At the DFT (r2SCAN) level, the Ti-Fe-Rh compound Ti4Fe3Rh in No. 229 shows a site magnetic moment (max.) of 1.64 Bohr magnetons, a magnetization of 0.12 T and a modulus of the electron spin polarization P(EF) of 20 %.